At the TM level, a neutral In-on-Mg antisite (site 5 of 5) in Mg12In3Ga [P4/mmm] (32-atom cell, from the pure elements) (remark: doubtful: it includes the strain energy of another functional's geometry) shows an E_f of -0.09 eV.
At the PBEsol+D3(BJ) level, a neutral missing Cd atom (v_{Cd}) (site 1 of 2) in Mg2Cd3S5 [Imm2, #44] (30-atom cell, from the pure elements) (remark: doubtful: it includes the strain energy of another functional's geometry) shows an E_f of 4.53 eV.
At the r2SCAN+D3(BJ) level, a neutral Ag vacancy (site 1 of 3) in MgPd6Ag5 [C2/m] (36-atom cell, from the pure elements) shows an E_f of 1.64 eV.
According to MS0, neutral antisite Ti on the In sublattice (Ti_{In}) in Heusler TiCu2In [Fm-3m, #225] (32-atom cell, from the pure elements) (remark: doubtful: it includes the strain energy of another functional's geometry) has an E_f of 0.53 eV.
According to DFT-HSE06, a neutral interstitial C atom (C_{i}) in Ba4Ag3Cu [Pmm2, #25] (32-atom cell, from the pure elements) (remark: doubtful: it includes the strain energy of another functional's geometry) has an E_f of 2.10 eV.
At the DFT-PBEsol level, a neutral Ta vacancy in Ta2WCo9 [P4/mmm] (48-atom cell, from the pure elements) shows an E_f of 4.58 eV.
According to DFT (LDA), a neutral missing O atom (v_{O}) (next to 4 In) in In3AlO6 [P-6m2, #187] (30-atom cell, from the pure elements) (remark: doubtful: it includes the strain energy of another functional's geometry) has an E_f of 3.82 eV.
According to DFT-HSE06, a neutral missing O atom (v_{O}) (1-fold site) in KInW2O8 [P-3m1, #164] (36-atom cell, from the pure elements) (remark: doubtful: it includes the strain energy of another functional's geometry) has an E_f of 4.63 eV.
According to MACE-MPA-0 (machine-learned potential), a neutral missing Ni atom (v_{Ni}) in RhPtNiAl3 [P4mm, #99] (24-atom cell, from the pure elements) has an E_f of 1.17 eV.
At the r2SCAN+rVV10 level, a neutral missing S atom (v_{S}) (site 5 of 5) in Mo3ReS5Se3 [Cm, #8] (24-atom cell, from the pure elements) shows an E_f of 3.36 eV.
At the DFT-HSE06 level, neutral antisite P on the Mo sublattice (P_{Mo}) (site 3 of 4) in TaWMo4P6 [P1, #1] (36-atom cell, from the pure elements) (remark: doubtful: it includes the strain energy of another functional's geometry) shows an E_f of 3.88 eV.
According to SevenNet-0 (machine-learned potential), a neutral interstitial B atom (B_{i}) in Ti6NO2 [P-31m, #162] (27-atom cell, from the pure elements) has an E_f of -0.17 eV.
According to r2SCAN+SOC, a neutral Nb-on-Ti antisite (site 2 of 2) in Ti4NbMo3C4 [R3m] (24-atom cell, from the pure elements) (remark: doubtful: it includes the strain energy of another functional's geometry) has an E_f of 0.43 eV.
According to DFT-PBEsol, a neutral interstitial B atom (B_{i}) in CrMnRh6 [P-6m2, #187] (24-atom cell, from the pure elements) (remark: doubtful) has an E_f of 0.96 eV.
At the DFT-PBEsol level, a neutral Pd vacancy (site 3 of 5) in CrPd14Te [P4/mmm] (32-atom cell, from the pure elements) shows an E_f of 1.72 eV.
At the DFT-r2SCAN level, neutral antisite Yb on the Zn sublattice (Yb_{Zn}) (site 1 of 3) in YbZn11 [I41/amd, #141] (24-atom cell, Yb-rich) (remark: doubtful) shows an E_f of -0.03 eV.